DFT results

formula & symmetry & method & result & observed \\
\hline
ordered BaTe₀.₅S₀.₅ & P6₃/mmc & r2SCAN+rVV10 shifted to the HSE06 gap & zero-frequency electronic refractive index 2.24; optical permittivity ε_opt 5.02; n at 589 nm 2.40; optical anisotropy Δn in the long-wavelength limit 0.030; birefringence Δn at 589 nm 0.009; absorption threshold for vertical transitions at α = 1 μm⁻¹ 2.70 eV & - \\
C₁₆H₁₂BrN & C2 & r2SCAN+rVV10 shifted to the HSE06 gap & zero-frequency electronic refractive index 1.81; optical permittivity ε_opt 3.27; n at 589 nm 1.86; optical anisotropy Δn in the long-wavelength limit 0.181; birefringence Δn at 589 nm 0.196; ν_d 23 & - \\
Gd3NbO4S3 & Pna21 & r2SCAN shifted to the HSE06 gap & zero-frequency electronic refractive index 2.45; optical permittivity ε_opt 5.98; n at 589 nm 2.56; optical anisotropy Δn in the long-wavelength limit 0.039; birefringence Δn at 589 nm 0.045; ν_d 17 & - \\
Fr₂TlZrOF₅ & I4mm & r2SCAN shifted to the HSE06 gap & zero-frequency electronic refractive index 1.69; optical permittivity ε_opt 2.87; n at 589 nm 1.72; optical anisotropy Δn in the long-wavelength limit 0.099; birefringence Δn at 589 nm 0.109; ν_d 41 & - \\
Y₃ScS₆ & R3̄ & r2SCAN shifted to the HSE06 gap & zero-frequency electronic refractive index 2.36; optical permittivity ε_opt 5.57; n at 589 nm 2.49; optical anisotropy Δn in the long-wavelength limit 0.039; birefringence Δn at 589 nm 0.042; ν_d 14 & - \\
NaTiVF6 & C2/c & r2SCAN+U shifted to the HSE06 gap & zero-frequency electronic refractive index 1.49; optical permittivity ε_opt 2.21; n at 589 nm 1.50; optical anisotropy Δn in the long-wavelength limit 0.045; birefringence Δn at 589 nm 0.056; ν_d 36 & - \\
BiSe₂ (bismuth diselenide) & C2/m & r2SCAN+rVV10 shifted to the HSE06 gap & zero-frequency electronic refractive index 3.82; optical permittivity ε_opt 14.6; n at 589 nm 4.76; optical anisotropy Δn in the long-wavelength limit 0.603; birefringence Δn at 589 nm 1.389; absorption threshold for vertical transitions at α = 1 μm⁻¹ 1.30 eV & - \\
Ba₃SrMo₂O₉ & P3̄m1 & r2SCAN+U shifted to the HSE06 gap & zero-frequency electronic refractive index 2.33; optical permittivity ε_opt 5.44; n at 589 nm 2.19; optical anisotropy Δn in the long-wavelength limit 0.040; birefringence Δn at 589 nm 0.165; absorption threshold for vertical transitions at α = 1 μm⁻¹ 1.42 eV & - \\
double perovskite Ba₂EuNbO₆ & Fm3̄m & r2SCAN shifted to the HSE06 gap & zero-frequency electronic refractive index 1.96; optical permittivity ε_opt 3.85; n at 589 nm 2.00; ν_d 36; absorption threshold for vertical transitions at α = 1 μm⁻¹ 3.92 eV; theoretical absorption threshold measured from the band-gap energy 0.17 eV & - \\
Rb₆AmO₆ & R3̄ & r2SCAN shifted to the HSE06 gap & zero-frequency electronic refractive index 1.83; optical permittivity ε_opt 3.34; n at 589 nm 1.95; optical anisotropy Δn in the long-wavelength limit 0.040; birefringence Δn at 589 nm 0.110; absorption threshold for vertical transitions at α = 1 μm⁻¹ 2.20 eV & - \\
LaZnAsO & R3̄m & r2SCAN shifted to the HSE06 gap & zero-frequency electronic refractive index 2.89; optical permittivity ε_opt 8.34; n at 589 nm 3.29; optical anisotropy Δn in the long-wavelength limit 0.032; birefringence Δn at 589 nm 0.002; absorption threshold for vertical transitions at α = 1 μm⁻¹ 2.24 eV & - \\
Mn₂FeSnO₆ & P1 & r2SCAN+U shifted to the HSE06 gap & zero-frequency electronic refractive index 2.36; optical permittivity ε_opt 5.58; n at 589 nm 2.55; optical anisotropy Δn in the long-wavelength limit 0.323; birefringence Δn at 589 nm 0.273; absorption threshold for vertical transitions at α = 1 μm⁻¹ 1.89 eV & - \\
CsInNbCl₆ & C2/c & r2SCAN+rVV10 shifted to the HSE06 gap & zero-frequency electronic refractive index 1.95; optical permittivity ε_opt 3.80; n at 589 nm 1.93; optical anisotropy Δn in the long-wavelength limit 0.199; birefringence Δn at 589 nm 0.204; absorption threshold for vertical transitions at α = 1 μm⁻¹ 1.58 eV & - \\
K₃NaFeCl₆ & C2/m & r2SCAN+U+rVV10 shifted to the HSE06 gap & zero-frequency electronic refractive index 1.61; optical permittivity ε_opt 2.58; n at 589 nm 1.63; optical anisotropy Δn in the long-wavelength limit 0.007; birefringence Δn at 589 nm 0.008; ν_d 41 & K3NaFeCl6 (rinneite, R-3c): refractive index 1.589 (at 589 nm), size of the birefringence 0.001 (single crystal, at 589 nm) \\
C₁₅H₁₅N₅O₄ & P1̄ & r2SCAN+rVV10 shifted to the HSE06 gap & zero-frequency electronic refractive index 2.08; optical permittivity ε_opt 4.33; n at 589 nm 3.53; optical anisotropy Δn in the long-wavelength limit 0.854; birefringence Δn at 589 nm 3.481; absorption threshold for vertical transitions at α = 1 μm⁻¹ 2.12 eV & - \\
ordered LaI₂.₅Cl₀.₅ & Pm & r2SCAN+rVV10 shifted to the HSE06 gap & zero-frequency electronic refractive index 2.21; optical permittivity ε_opt 4.88; n at 589 nm 2.32; optical anisotropy Δn in the long-wavelength limit 0.078; birefringence Δn at 589 nm 0.091; ν_d 15 & - \\